## Ga5BAs6 (space group P1), Si substituting for As (site 5 of 6), 1 in 24
HSE06 results
remark: doubtful
ΔE_sub: 1.3 eV

## BeCdZn2S4 (space group Cm), Cl substituting for S (site 1 of 8), 1 in 16
r2SCAN results
ΔE_sub: 1.2 eV

## B2 PdAl (space group Pm-3m), Mo substituting for Pd, 1 in 16
HSE06 results
remark: doubtful
ΔE_sub: 1.9 eV

## hexagonal WSi2 (space group #180), P_Si, 1 out of 18
r2SCAN results
ΔE_sub: 1.3 eV

## InAl3As3Sb (space group #6), Zn_Al (next to 4 As), 1 out of 12
optPBE-vdW results
remark: doubtful: it includes the strain energy of another functional's geometry
ΔE_sub: 1.0 eV

## fluorite-type PtSn2 (space group #225), Ta_Pt, 1 out of 8
SevenNet-0 (machine-learned potential) results
ΔE_sub: 1.6 eV

## Bi2Sb2Te3 (space group #166), As_Bi, 1 out of 8
PBEsol results
ΔE_sub: 0.1 eV

## Y3Ru3Ga8 (space group #12), Cu_Ru (4-fold site), 1 out of 6
r2SCAN results
ΔE_sub: 0.2 eV

## willemite (Zn2SiO4), Mg_Zn (site 2 of 2), 1 out of 12
LDA results
remark: doubtful: it includes the strain energy of another functional's geometry
ΔE_sub: -2.8 eV

## BaSb2P (space group #12), K_Ba, 1 out of 8
r2SCAN results
ΔE_sub: 1.9 eV

## 15R-SiC, Bi_Si (site 3 of 5), 1 out of 20
LDA results
remark: doubtful: it includes the strain energy of another functional's geometry
ΔE_sub: 6.4 eV

## MgZr6Al (space group #123), In_Mg, 1 out of 4
BEEF-vdW results
ΔE_sub: -1.0 eV

## Y2PtSi3 (space group #191), Cu_Pt, 1 out of 4
LDA results
ΔE_sub: 1.7 eV

## Sn7Ge2Si5 (space group #44), Al_Sn (site 6 of 7), 1 out of 14
HSE06 results
remark: doubtful: it includes the strain energy of another functional's geometry
ΔE_sub: 0.0 eV

## Rb2Ag4S3 (space group #12), Sb_S (site 3 of 3), 1 out of 12
HSE06 results
remark: doubtful: it includes the strain energy of another functional's geometry
ΔE_sub: 2.0 eV

## tetragonal PbO, Nb_Pb, 1 out of 16
r²SCAN+rVV10 results
remark: doubtful
ΔE_sub: -0.6 eV

## MgSnSi2O7 (space group #5), Al_Si, 1 out of 6
r2SCAN results
ΔE_sub: 2.4 eV

## InSnI3 (space group Cmcm), Br substituting for I (site 2 of 2), 1 in 18
r2SCAN results
ΔE_sub: -0.3 eV

## Mo2Ga2C (space group P63/mmc), Pd substituting for Mo, 1 in 16
r²SCAN+SOC results
remark: doubtful: it includes the strain energy of another functional's geometry
ΔE_sub: 0.5 eV

## HfZrSSe3 (space group #164), Bi_Hf, 1 out of 8
rVV10 results
ΔE_sub: 4.1 eV

## BaMg2P2 (space group #139), Se_P, 1 out of 18
WC results
remark: doubtful: it includes the strain energy of another functional's geometry
ΔE_sub: -0.8 eV

## CaF2 (space group Fm-3m), Ni substituting for Ca, 1 in 8
r²SCAN+rVV10 results
remark: doubtful: the run may have ended in a false, metastable or unconverged electronic or spin state
ΔE_sub: 8.3 eV

## In6As5Sb (space group C2), Fe substituting for In (next to 4 As), 1 in 24
MACE-MPA-0 (machine-learned potential) results
ΔE_sub: 1.5 eV

## chalcopyrite CuInSe2 (space group #122), Co_In, 1 out of 10
r2SCAN results
ΔE_sub: 1.1 eV